DFT results

DFT (r2SCAN) gives Sc6Ag5Sn in Immm a DOS near E_F (about ±0.4 eV) of 0.851 states/eV per atom. DFT (r2SCAN) gives a Cl_F center in LaInF6 in Fm-3m (1/24 substitution) a substitutional energy of 2.14 eV.